Calculated properties

crystal; system; method; remark; result
amorphous In-Zn oxide (In:Zn = 1:1); O atom (bonded to 4 In at 2.09 to 2.25 Å), defect-free, quenched sample 4; r²SCAN with semicore states; "such values missed their lab check; a learned potential made the glass; the sign means little, as η is near 1"; C_Q(¹⁷O) 1.94 MHz
amorphous oxide with a metal composition of In:Ga:Zn = 5:1:3; O atom (bonded to 4 In at 2.09 to 2.26 Å), defect-free, quenched sample 1; HSE06 on r²SCAN geometries; "such values missed their lab check; a learned potential made the glass"; C_Q(¹⁷O) -2.29 MHz
amorphous oxide with a metal composition of In:Ga:Zn = 3:1:2; "O atom (bonded to 2 In and 1 Ga; 3.69 Å from the defect) at an O vacancy (charge +2; the missing O was bonded to 2 In and 2 Zn; nearest metals Zn at 2.1 Å, In at 2.4 Å, In at 2.5 Å, Zn at 2.5 Å and In at 3.2 Å)"; HSE06 on r²SCAN geometries; "such values missed their lab check; a learned potential made the glass"; C_Q(¹⁷O) 5.79 MHz
amorphous oxide with a metal composition of In:Ga:Zn = 3:1:1; "O atom (bonded to 2 In and 1 Ga; 3.74 Å from the defect) at an O vacancy (charge 0; the missing O was bonded to 2 In and 1 Ga; nearest metals Ga at 1.6 Å, In at 1.9 Å, In at 2.6 Å, In at 3.5 Å and In at 3.7 Å)"; HSE06 on r²SCAN geometries; "such values missed their lab check; a learned potential made the glass; it may ionize in a larger cell"; C_Q(¹⁷O) 5.76 MHz
amorphous In-Zn oxide (In:Zn = 1:2); "O atom (bonded to 2 In and 2 Zn; 2.77 Å from the defect) at interstitial H (charge -1; as H on metal; nearest metals In at 1.9 Å, In at 1.9 Å, In at 3.1 Å, Zn at 3.1 Å and Zn at 3.2 Å)"; DFT (r2SCAN); "such values missed their lab check; a learned potential made the glass; usually not the lowest form at this charge"; "C_Q(¹⁷O) 2.73 MHz; electric field gradient asymmetry parameter 0.27"
amorphous oxide with a metal composition of In:Ga:Zn = 2:1:2; "O atom (bonded to 1 In, 1 Ga and 1 Zn; 1.77 Å from the defect) at an O vacancy (charge +2; the missing O was bonded to 2 Ga and 1 Zn; nearest metals Zn at 2.1 Å, Ga at 2.3 Å, Ga at 2.8 Å, Zn at 3.1 Å and In at 3.1 Å)"; LAK on r²SCAN geometries; "such values missed their lab check; a learned potential made the glass"; C_Q(¹⁷O) 4.82 MHz
a-InGaZnO₄; "O atom (bonded to 2 In, 1 Ga and 1 Zn; 3.09 Å from the defect) at an O vacancy holding one H (charge +1; as H on metal; the missing O was bonded to 1 In, 1 Ga and 1 Zn; nearest metals Ga at 2.0 Å, Zn at 2.0 Å, In at 2.5 Å, Zn at 3.2 Å and In at 3.4 Å)"; DFT (r2SCAN); "such values missed their lab check; a learned potential made the glass"; "C_Q(¹⁷O) -2.56 MHz; electric field gradient asymmetry parameter 0.37"
amorphous ternary oxide containing indium and gallium in a mole ratio of 1 to 1; O atom (bonded to 4 In at 2.11 to 2.22 Å), defect-free, quenched sample 3; r²SCAN with semicore states; "such values missed their lab check; a learned potential made the glass"; C_Q(¹⁷O) 2.45 MHz
amorphous In-Ga-Zn oxide (In:Ga:Zn = 2:3:1); "O atom (bonded to 3 In; to 3 In and 1 Ga without the defect; 1.65 Å from the defect) at interstitial H (charge -1; as a hydroxyl; nearest metals Ga at 2.5 Å, Ga at 2.7 Å, In at 2.8 Å, In at 3.0 Å and Ga at 3.2 Å)"; HSE06 on r²SCAN geometries; "such values missed their lab check; a learned potential made the glass; it may ionize in a larger cell; metals trap two of the electrons, and in HSE06 such forms are almost never as stable as charge +1"; C_Q(¹⁷O) 2.91 MHz
amorphous ternary oxide containing gallium and zinc in a mole ratio of 1 to 2; "O atom (bonded to 2 Ga and 2 Zn; 3.36 Å from the defect) at an O vacancy (charge +2; the missing O was bonded to 2 Ga and 2 Zn; nearest metals Zn at 1.6 Å, Zn at 2.1 Å, Ga at 2.4 Å, Ga at 2.9 Å and Zn at 3.1 Å)"; HSE06 on r²SCAN geometries; "such values missed their lab check; a learned potential made the glass; includes a lasting rearrangement of the glass"; C_Q(¹⁷O) -2.66 MHz
amorphous oxide with a metal composition of In:Ga:Zn = 1:3:6; "O atom (bonded to 1 In, 1 Ga and 1 Zn; 3.13 Å from the defect) at an O vacancy holding one H (charge -1; as H on metal; the missing O was bonded to 1 In, 1 Ga and 1 Zn; nearest metals Ga at 2.1 Å, Zn at 2.3 Å, Zn at 3.1 Å, In at 3.4 Å and Zn at 3.5 Å)"; HSE06 on r²SCAN geometries; "such values missed their lab check; a learned potential made the glass; it may ionize in a larger cell; metals trap two of the electrons, and in HSE06 such forms are almost never as stable as charge +1"; C_Q(¹⁷O) 4.09 MHz
amorphous oxide with a metal composition of In:Ga:Zn = 1:1:4; O atom (bonded to 4 Zn at 1.89 to 2.19 Å), defect-free, quenched sample 3; LAK on r²SCAN geometries; "such values missed their lab check; a learned potential made the glass; the sign means little, as η is near 1"; C_Q(¹⁷O) -2.56 MHz
amorphous oxide with a metal composition of In:Ga:Zn = 4:1:1; "O atom (bonded to 2 In and 1 Ga; 3.55 Å from the defect) at an O vacancy holding two H (charge +2; as one H on metal and a hydroxyl; the missing O was bonded to 4 In; nearest metals In at 2.1 Å, In at 2.2 Å, In at 2.3 Å, In at 2.7 Å and In at 3.6 Å)"; LAK on r²SCAN geometries; "such values missed their lab check; a learned potential made the glass; includes a lasting rearrangement of the glass"; C_Q(¹⁷O) 5.25 MHz
amorphous oxide with a metal composition of In:Ga:Zn = 1:2:1; "O atom (bonded to 1 In and 2 Ga; 3.79 Å from the defect) at an O vacancy (charge 0; the missing O was bonded to 2 Ga and 1 Zn; nearest metals Zn at 1.6 Å, Ga at 1.6 Å, Ga at 1.6 Å, Ga at 3.1 Å and Ga at 3.3 Å)"; HSE06 on r²SCAN geometries; "such values missed their lab check; a learned potential made the glass"; C_Q(¹⁷O) 6.65 MHz
amorphous oxide with a metal composition of In:Ga:Zn = 4:2:3; "O atom (bonded to 2 In and 2 Zn; 3.44 Å from the defect) at interstitial H (charge -1; as H on metal; nearest metals Ga at 1.6 Å, Zn at 2.0 Å, In at 2.7 Å, Zn at 3.0 Å and Zn at 3.3 Å)"; HSE06 on r²SCAN geometries; "such values missed their lab check; a learned potential made the glass; usually not the lowest form at this charge; the sign means little, as η is near 1"; C_Q(¹⁷O) -2.24 MHz
a-In₂O₃; "O atom (bonded to 3 In; to 4 In without the defect; 3.21 Å from the defect) at an O vacancy (charge +2; the missing O was bonded to 4 In; nearest metals In at 2.2 Å, In at 2.5 Å, In at 2.9 Å, In at 3.0 Å and In at 3.6 Å)"; DFT (r2SCAN); "such values missed their lab check; a learned potential made the glass"; "C_Q(¹⁷O) 3.51 MHz; electric field gradient asymmetry parameter 0.32"